DFT results

r²SCAN predicts that ordered Mg0.5Zn0.5Se in Pmn21 has a cell volume per atom of 24 Å^3/atom.